Simulation summary

| crystal | space group | system | method | remark | result |
|---|---|---|---|---|---|
| NiCu5(010) surface | C2/m | thickness t = 15.1 Å | PW91 | doubtful | density of states within about 0.2 eV of the Fermi energy 0.446 states/eV per atom |
| L10 NiFe | P4/mmm | (110) surface, 5.2 Å film | DFT-LDA | - | density of states within about 0.2 eV of the Fermi energy 1.090 states/eV per atom; spin polarization ratio near the Fermi energy -48.80 %; maximum site-projected spin moment 2.827 Bohr magnetons |
| Sn | Cmce | - | GGA-PBE | - | density of states within about 0.2 eV of the Fermi energy 0.572 states/eV per atom |
| Cr3GeN(100) surface | P-42_1m | thickness t = 7.9 Å | DFT-LDA | doubtful: the average over energy may be far from the value at the Fermi level itself, and can even change the other way | density of states within about 0.2 eV of the Fermi energy 1.011 states/eV per atom |
| CuAl | R-3m | - | r²SCAN | - | density of states within about 0.2 eV of the Fermi energy 0.294 states/eV per atom; average band velocity magnitude at E_F 9.570 10⁵ m/s |
| BaSrCuO3 | Imm2 | (010) surface, 4.0 Å film | DFT-LDA | - | density of states within about 0.2 eV of the Fermi energy 0.705 states/eV per atom |
| Ni3Al4(001) surface | C2/m | thickness t = 9.1 Å | GGA-PBE | doubtful | density of states within about 0.2 eV of the Fermi energy 0.558 states/eV per atom |
| GaSb(100) surface | I-4m2 | thickness t = 13.6 Å | GGA-PBE | - | density of states within about 0.2 eV of the Fermi energy 0.471 states/eV per atom |
| RuNiAl2 | - | (110) film, about 10 Å thick | GGA-PBEsol | - | density of states within about 0.2 eV of the Fermi energy 0.559 states/eV per atom |
| NaFeAs | P4/nmm | - | GGA-PBE | doubtful | density of states within about 0.2 eV of the Fermi energy 0.528 states/eV per atom |
| Pd2GeSi(100) surface | Pmn2_1 | thickness t = 5.2 Å | r²SCAN | - | density of states within about 0.2 eV of the Fermi energy 0.368 states/eV per atom |
| δ-TiH2 | Fm-3m | (110) surface, 10.9 Å film | GGA-PBE | - | density of states within about 0.2 eV of the Fermi energy 0.548 states/eV per atom |